Simulation summary

At the r2SCAN+rVV10 level, monoclinic Tl2Pt3S4 (C2/m) shows a B_0 of 44 GPa.
According to r2SCAN+rVV10, tetragonal ordered Na2.5Li0.5Bi (P4/nmm) has a B_0 of 23 GPa.